Simulation summary

Task: estimate the r2SCAN+rVV10 result for NbInGa6Sb8 in F-43m.
Answer: bulk modulus 54 GPa

Task: estimate the r²SCAN result for NiW2O6 in P42/mnm.
Answer: bulk modulus 235 GPa